DFT results

At the GFN1-xTB (tight binding) level, Mo3 Nb1 S7 Se1 in Pm (+3% isotropic strain within the (001) plane) (remark: doubtful: it relaxed to a cell whose proportions differ from the given one's by over 8%) shows a mean density of states in a window of roughly ±0.4 eV centred on E_F of 0.462 states/eV per atom, a strain energy of 16.25 meV per atom and a mean in-plane normal stress in the tension-positive convention of 4.538 GPa.
According to PBEsol, In1 N3 Sc2 in Immm (+2.4% isotropic strain within the (001) plane) (remark: without LO-TO splitting) has a highest phonon wavenumber at q = 0 (without LO–TO splitting) of 535 cm-1.
According to r2SCAN, Ga3 N2 P1 in P3m1 has a mean density of states in a window of roughly ±0.2 eV centred on E_F of 0.056 states/eV per atom.
At the TPSS level, ordered MgSe0.25Te0.75 in P-4m2 (+1.5% isotropic strain within the (100) plane) shows a theoretical energy band gap of 2.21 eV.